Computed values

formula  symmetry  system  functional  result
KZnBi  P-6m2  -  r2SCAN+rVV10  density ρ 5.25 g/cc; energy above the convex hull of competing phases 14 meV atom⁻¹; cohesive energy (E_coh) 2.06 eV per atom; density of states at the Fermi level 0.02 per eV per atom
Ti8ON4  P-4m2  -  r2SCAN  density ρ 5.05 g/cc; energy above the convex hull of competing phases 53 meV atom⁻¹; cohesive energy (E_coh) 6.26 eV per atom; density of states at the Fermi level 0.60 per eV per atom
CsLa2I7  Cmmm  -  r2SCAN+rVV10  density ρ 4.29 g/cc; energy above the convex hull of competing phases 81 meV atom⁻¹; cohesive energy (E_coh) 3.64 eV per atom
Y4ZrSi3  P-31m  -  PBEsol  density ρ 4.87 g/cc; energy above the convex hull of competing phases 28 meV atom⁻¹; density of states at the Fermi level 0.67 per eV per atom
SnGeC2  I-42d  NSP calculation  r2SCAN+rVV10  density ρ 6.50 g/cc; cohesive energy (E_coh) 5.18 eV per atom
W2AlSi3  P3_112  -  r2SCAN+rVV10  density ρ 9.70 g/cc; energy above the convex hull of competing phases 9 meV atom⁻¹; cohesive energy (E_coh) 6.12 eV per atom; density of states at the Fermi level 0.25 per eV per atom
AgBSe2  Cc  -  r2SCAN+rVV10  density ρ 6.13 g/cc; cohesive energy (E_coh) 3.85 eV per atom
Hf18BC12O5  Cm  NSP calculation  r2SCAN  density ρ 12.84 g/cc; cohesive energy (E_coh) 7.91 eV per atom; density of states at the Fermi level 0.194 per eV per atom